compound  case  theory  remark  bond dissociation energy at 298 K (as an enthalpy) [kJ/mol]
the gas-phase reaction ZrCl3(dmae) → ZrCl3 + dmae  dmae: 2-dimethylaminoethoxo  ωB97M(2)//PBE0-D3(BJ)  not checked against measurements  554.2
gas-phase reaction InH3(NH2Me) → InH3 + MeNH2  -  r²SCAN-D4//PBE0-D3(BJ)  this method missed its lab check  87.0
the gas-phase reaction Si(CF3)Cl3 → SiCl3 + CF3  -  CCSD(T)//PBE0-D3(BJ)  -  353.8
gas-phase reaction InF3(OMe2) → InF3 + Me2O  -  CCSD(T)//PBE0-D3(BJ)  -  117.8